A kink in the [-111]-directed step bounding the (211) terrace of Mo (space group Im-3m) (unreconstructed, from the vicinal (15 5 8) and (15 7 10) surfaces with kinks 8.1 Å apart and terraces 10.6 and 11.6 Å wide, mean of its two sorts of kink) was studied in r²SCAN+rVV10 on rescaled PBEsol geometries (remark: this method missed its lab check; not converged with the slab's thickness or the k-mesh), where its formation energy per kink equals 297 meV, its average thermal kink spacing estimated at 25 °C for non-interacting kinks equals 14000 nm, its average thermal kink spacing estimated at 200 °C for non-interacting kinks equals 200 nm and its average thermal kink spacing estimated at 400 °C for non-interacting kinks equals 23 nm.
Within HSE, a Si dangling bond (backed by three Si) with added SH near the interface of SiO2 on Si0.75Ge0.25(001) strained to Si (0.8 Å into the Si0.75Ge0.25 from interface 2) (remark: one site in one model; shallow levels aren't counted; a lower structure may be missing; its depth differs with its charge) is found to have a q (E_VBM ≤ E_F ≤ E_CBM, Si0.75Ge0.25) of 0.00 e.
The etch step (*O)SiF3 + Cl(g) → *O• + SiClF3(g) (Cl• breaking the last Si-O back bond, from the Si side; once the site has reacted with 1 HF) on amorphous SiO2 film surface carrying 4.1 fluorine atoms per nm² (at a site where one Si atom starts bonded to F at 1.56, F at 1.56, F at 1.57, O at 1.60 Å, 1.45 nm² cell) was studied in ωB97M-V//r²SCAN+rVV10 (remark: r2SCAN+rVV10 missed its lab check on barriers; one patch of a glass that a learned potential made; one site of one small amorphous model; semilocal DFT tends to lower or remove radicals' barriers; the surface is metastable, as it has a lower form), where its E(TS) − E(adsorbed state) equals 1.33 eV, its reverse activation energy from the adsorbed products equals 0.06 eV and its largest cumulative energy rise from any state to a later one on the reaction and desorption pathway equals 1.60 eV.
Within HSE, silicon-site potassium in zircon-type ZrSiO4 (with the pure elements as reservoirs) (remark: not checked against measurements) is found to have an energy of formation for net charge -3 with the electron chemical potential at the VBM of 20.91 eV.
Within HSE06 ΔSCF on r²SCAN+rVV10 geometries, a C atom (bonded to H, 2 C and Co; one of 5 alike) of intact adsorbed CoCp(CO)2 on bare MgO(100) surface (coverage 0.71 per nm²) (remark: not checked against measurements; less sure, as electrons probably drifted into a level that the hole pulls down) is found to have a core-level C 1s binding-energy shift (relative to C bonded to H, 2 C and Co in gaseous CoCp(CO)2) of -0.36 eV.
co-substituted layered hexagonal Al0.75Sc0.25N (no buckling allowed) with Si at a cation fraction of 8.33% and C at an anion fraction of 8.33% (stress-free, one quasi-random Al32Sc12Si4C4N44 cell) was studied in r²SCAN+rVV10, where its Bader charge of Al (average) equals 2.51 e, its Bader charge of Si (average) equals 3.03 e, its Bader charge of Sc (average) equals 1.88 e, its Bader charge of N (average) equals -2.34 e and its Bader charge of C (average) equals -3.01 e.
a Ga dangling bond (backed by two As and one O) with added O near the interface of Al2O3 on cation-terminated In0.5Ga0.5As(001) (0.4 Å into the In0.5Ga0.5As from interface 1, the upper cation-terminated (001) face of In0.5Ga0.5As against Al2O3) was studied in r²SCAN (remark: one site in one model; one charge is only metastable; a lower structure may be missing; the passivant also bonds to other atoms; includes a wider rearrangement of the stack; the same calculation in HSE06 missed its lab check), where its thermodynamic charge-state transition energy (0/-1) from the valence band top of In0.5Ga0.5As equals -0.63 eV.
Within r²SCAN+rVV10, polar orthorhombic (Pca21) ZrO2 with Y on 6.25% of the cation sites and H on 3.12% of the anion sites (stress-free, one quasi-random Zr30Y2O62H2 cell, uniform polarization reversal with oxygen crossing the cation planes, through Pbcm) (remark: not checked against measurements) is found to have a polarisation switching barrier of 125.4 meV per formula unit, an energy of the polarization-reversed state with respect to the starting state, for a fixed dopant arrangement of 0.0 meV per formula unit and a ferroelectric polarization P_s along c, half of the total reversal 2P_s of 65.6 μC cm⁻².
perovskite (BaTiO3)_8 containing 6 Ba-site La and 6 Ti-site Al (one quasi-random cell, stress-free, space group Ama2, pseudocubic axes a ≤ b ≤ c) was studied in GGA-PBEsol (remark: not checked against measurements), where its lattice parameter a equals 3.822 Å, its lattice constant b equals 3.835 Å, its c lattice parameter equals 3.835 Å, its formula-unit volume equals 56.22 Å³, its mean metal–anion–metal bridging angle between octahedra equals 170.5 ° and its largest deviation of α, β or γ from 90° equals 0.1 °.
Within RPBE//rev-vdW-DF2, AlH(CH3)2(ads) → AlH(CH3)(ads) + CH3(ads) on η2-phase CuAl(001), Al/Cu-terminated, Miller indices referred to axes b < c < a (remark: this method puts whole depositions too far uphill) is found to have a surface reaction energy ΔE, each adsorbate in its own cell of -0.43 eV.
Within r²SCAN, Li on Ga's site at the threading edge (a-type) dislocation in GaN (space group P63mc) (Burgers vector 1/3⟨11-20⟩, line along [0001], glide plane (1-100), core structure: 5/7 ring, one defect per 10.4 Å of line) (remark: this method missed its lab check in Si) is found to have a binding energy to the dislocation (positive = attractive) at a Fermi level 1.14 eV above the VBM of 2.68 eV and a binding energy to the dislocation (positive = attractive) at a Fermi level 1.99 eV above the VBM of 0.98 eV.
gaseous BH(iPr)2⁺ (doublet, cation of: diisopropylborane) was studied in ωB97X-D3(BJ), where its Hirshfeld partial charge on boron equals 0.26 e, its Hirshfeld charge on the terminal H atom bonded to the central B equals -0.01 e, its least positive Hirshfeld charge on one isopropyl ligand equals 0.37 e, its most positive Hirshfeld charge on one isopropyl ligand equals 0.39 e, its unpaired spin population on boron from Hirshfeld analysis equals 0.18 and its Hirshfeld spin density on the terminal H of the central B atom equals 0.00.
A titanium–lanthanum defect pair (Ti_Hf–La_Hf) in zircon-type HfSiO4 (charge +1, spin 1, about C1 symmetry, nucleus: Ti with 7 O at 1.91 to 2.10 Å, part of the defect, 3.03 Å from the atom with the most spin) was studied in HSE (remark: transition-metal guests' couplings missed their lab check), where its ⁴⁷Ti principal hyperfine coupling constant (smallest in magnitude) equals 0.12 MHz, its ⁴⁷Ti hyperfine matrix eigenvalue with the second-largest absolute value equals 0.14 MHz, its largest-magnitude principal value of the ⁴⁷Ti hyperfine tensor equals 0.19 MHz and its core correction A_1c to the isotropic ⁴⁷Ti HFCC equals -0.12 MHz.
the product complex of the gas-phase protolysis V(N(CH3)2)4 + N2H4 → V(N(CH3)2)3(NH2NH) + HN(CH3)2 (doublet) was studied in ωB97X-D3(BJ), where its H–N separation for the bond created by the reaction equals 1.02 Å and its bond order (Mayer) of the H–N bond formed on going from reactants to products equals 0.95.
Within HSE, a Ge dangling bond (backed by two Si and one Ge) with added NH2 near the interface of SiO2 on relaxed Si0.5Ge0.5(001) (0.9 Å into the Si0.5Ge0.5 from interface 1) (remark: one site in one model; the passivant also bonds to other atoms; its rebonding leaves an atom further out short of a bond) is found to have a net spin magnetic moment in charge state +1 of 1 Bohr magnetons and a Hirshfeld spin on the main spin-bearing atom, Ge, q = +1 of 0.53 Bohr magnetons.
Rh(acac)(CO)2* → Rh(CO)2* + acac* on Rh(211) with 5.6 CH3 nm⁻² preadsorbed (1.78 nm² cell, acac: acetylacetonate) was studied in harmonic transition-state theory on rev-vdW-DF2 (remark: this method missed its lab check on clean surfaces' barriers; may be too fast, as any rise to the separated fragments isn't counted), where its log₁₀ of the forward rate constant k_f (s⁻¹) at 200 °C equals 9.0, its log₁₀ of the forward rate constant k_f (s⁻¹) at 300 °C equals 9.6, its log₁₀ of the forward rate constant k_f (s⁻¹) at 400 °C equals 10.0 and its common logarithm of the reaction probability per surface collision from the gas phase at 300 °C, layer blocking not included equals 0.0.
Within r²SCAN on r²SCAN+rVV10 geometries, one N2 molecule in Y2O3 with an amorphous structure (at one cell's lowest site, centred 1.73 Å from the nearest atom of the undisturbed glass, closest contact N to O 2.33 Å) (remark: not checked against measurements; a learned potential made the glass; bonds of the glass change) is found to have an incorporation energy relative to the isolated gas species (negative if bound) of 1.08 eV.
the cleavage of the W–O bond by aqueous F⁻ in the WO2(OH)-OWO2OH cluster model of WO3 (4 further explicit waters, etchant at 1 mol/L, a path on which the metal first binds the new group) was studied in ωB97M-V/SMD//B3LYP-D4 (remark: this method missed its lab check; the change with temperature is unreliable; the metal has fewer neighbors than in many solids, so may react far more easily than its film; the metal may hold too few waters; ωB97M-V's barriers on metals are below measured ones; forms with a further bridge, which can be much lower, were left out), where its Gibbs free energy of activation ΔG‡ at 80 °C for the greatest climb from the reactants or any previously reached minimum equals 42.2 kJ/mol and its log10 of the reaction rate per bond in 1/s from the Eyring equation at 80 °C with 1 M etchant equals 6.6.
Within HSE, N on P's site next to Si on Ga's site in zinc-blende GaP (space group F-43m) (in its lowest form at each charge) (remark: not checked against measurements) is found to have an acceptor level (0/−) above E_v of 1.83 eV, a d(E_T − E_V)/dp, 0/-1 level of 29 meV/GPa and a pressure coefficient of the (0/-1) transition level relative to the conduction band, as depth below the CBM of -49 meV/GPa.
Within optB88-vdW//rev-vdW-DF2, Ti(CH3)Cl3_ad → TiCl3_ad + CH3_ad on H-precovered Al3Ti(110) (Al-term., 17.1 H_ad/nm²) (1.4 nm² cell) (remark: the same calculation in rev-vdW-DF2 missed its lab check on clean surfaces' barriers; the saddle has no imaginary mode on a rigid slab; the layer rearranges into a higher form than its reference, and a lower one may exist; the search may have missed a lower arrangement of the layer; any barrier to entering the layer is left out) is found to have a saddle-point energy with respect to the gaseous reactant of -0.96 eV.
Within rev-vdW-DF2, the reaction Al(dmap)(CH3)* → Al(dmap)* + CH3* on Al-terminated Ni2Al3(10-11) (dmap: 1-dimethylamino-2-propoxide) (remark: this method missed its lab check) is found to have an activation energy from the adsorbed reactant of 0.72 eV.
Within r²SCAN, tantalum diffusion via vacancies in Ni3Si (space group Pm-3m) (on Ni's site, paired with a vacancy of Ni, rich limits set by the pure elements or spontaneous vacancies, ignoring other compounds) (remark: this method missed its lab check; an upper bound; diffusion in real samples may be far faster) is found to have a Ni-rich activation energy for diffusion via equilibrium vacancies of 2.34 eV and a Si-rich activation energy for diffusion via equilibrium vacancies of 1.76 eV.
I-substituted SnO2 (P42/mnm, 1.04% of the O sublattice, dopant concentration 5.7×10²⁰ cm⁻³) (periodic array of neutral dopants, at the undoped r2SCAN lattice, site symmetry m, no spin-orbit coupling) was studied in r²SCAN (remark: the same calculation in HSE06 missed its lab check; another form is close in energy, and other methods may prefer it), where its theoretical dopant-induced band-gap change ΔE_g between host-derived band edges equals 0.053 eV.
a VN(001)/P4mm-PbTiO3(001)/VN(001) capacitor under short-circuit boundary conditions (16 cation planes thick, ending in TiO2 below and PbO above, rock-salt VN strained to fit the film, abrupt single-domain model, polarized toward the top interface) was studied in r²SCAN+rVV10 (remark: not checked against measurements), where its avg. out-of-plane polar cation–anion offset (bulk) equals 0.41 Å.
Diffusion of interstitial fluorine in MoSi2 (space group I4/mmm) (in the fastest direction, within the (001) plane) was studied in RPBE + harmonic transition-state theory on rescaled r²SCAN geometries and vibrations (remark: not checked against measurements; most of the impurity would be trapped at vacancies, so a measured diffusivity would be lower), where its log₁₀[D(100 °C)/(m² s⁻¹)] equals -11.8, its log₁₀[D(400 °C)/(m² s⁻¹)] equals -9.5, its log₁₀[D(800 °C)/(m² s⁻¹)] equals -8.4, its diffusion E_a (local Arrhenius slope, 400 °C) equals 0.39 eV and its log₁₀[D₀/(m² s⁻¹)] at 400 °C equals -6.6.
Within HSE, a carbon–boron defect pair (C_Si–B_Si) in beta-SiC (3C polytype, charge 0, spin 1/2, about Cs symmetry, nucleus: C with 4 Si at 1.88 to 1.89 Å, 2.94 Å from the atom with the most spin, mean of 2 alike) is found to have a smallest-magnitude principal component of the carbon-13 HFC tensor of 10.5 MHz, a principal ¹³C hyperfine coupling constant of intermediate magnitude of 10.7 MHz, a ¹³C hyperfine tensor eigenvalue with the largest absolute value of 22.6 MHz and a core-polarization correction to the ¹³C Fermi-contact hyperfine coupling of -4.03 MHz.
Within HSE06 on r²SCAN geometries, an O atom (bonded to 1 In, 1 Ga and 2 Zn; 3.32 Å from the defect) at an O vacancy holding one H (charge +1; as H on metal; the missing O was bonded to 2 Ga and 1 Zn; nearest metals Ga at 1.8 Å, Ga at 1.9 Å, Zn at 2.2 Å, Ga at 2.9 Å and Zn at 3.4 Å) in amorphous In-Ga-Zn-O (In:Ga:Zn = 1:3:2) (remark: such values missed their lab check; a learned potential made the glass) is found to have an electric quadrupole coupling constant C_Q of the O-17 nucleus of 3.73 MHz.
Within RPBE//rev-vdW-DF2, the bond scission of adsorbed CH2CHCCCHCHC that gives CHCHCCCHCHC* and H* on iridium (100) (remark: not checked against measurements) is found to have a surface reaction energy ΔE, each adsorbate in its own cell of -0.20 eV.
Within r²SCAN+rVV10, Ag/InP(110) (single adatom, bare surface) (remark: this method missed its lab check on barriers) is found to have an activation energy for adatom hopping along the easiest direction of 0.266 eV and an activation energy for adatom hopping in the second easiest direction of 0.902 eV.
Within r²SCAN + a Boltzmann size-effect model, Ta3B4 (space group Immm) ((011) top surface, current along [100], single crystal with fully diffuse surfaces) (remark: not checked against measurements; its bulk resistivity comes from a calculation that missed its lab check) is found to have a thin-film resistivity at 295 K and 5 nm thickness of 17.5 uOhm cm, a thin-film resistivity at 295 K and 10 nm thickness of 12.6 uOhm cm and a thin-film resistivity at 295 K and 20 nm thickness of 9.99 uOhm cm.
Within B3LYP-D4/C-PCM, the intermediate in the aqueous cleavage of the Ge-Ge bond of Ge(GeH3)2(OH)-GeH3 (a cluster model of germanium) by HF2⁻ with NH4⁺ (3 further explicit waters, etchant at 1 mol/L, its parts already together, direct path with no adduct; at this point: with the bond broken and a new group on the center) is found to have an interatomic distance r(Ge-Ge) for the bond to the departing group of 4.344 Å, an interatomic distance between Ge and F in the new bond of 1.864 Å and a new bond–leaving group bond angle of 95 °.
interstitial Co in amorphous SrTiO3 (mean over cells' lowest sites) was studied in HSE06 on r²SCAN geometries (remark: not checked against measurements; a learned potential made the glass), where its triple donor level (3+/2+) above E_v equals 1.18 eV, its double donor level (2+/+) above E_v equals 3.53 eV and its donor level (+/0) above E_v equals 4.30 eV.